At the r2SCAN+rVV10 level, (001)-oriented polar orthorhombic Hf0.5Zr0.5O2 (space group Pca2_1) between short-circuited (110)-oriented molybdenum electrodes (abrupt-interface single-domain slab with 8 cation planes, ordered cation arrangement, -2% equibiaxial strain, film lattice imposed in plane on bcc Mo, zero of polarization at cubic fluorite) (remark: the same calculation in HSE06 missed its lab check) shows an n-type SBH (polarization away from the interface) of 1.89 eV, an EC − EF at the interface that the polarisation points towards of 1.97 eV, a Φp (P pointing away from the interface) of 2.73 eV and a depth of the valence-band maximum below the electrode Fermi level (P toward the interface) of 2.65 eV.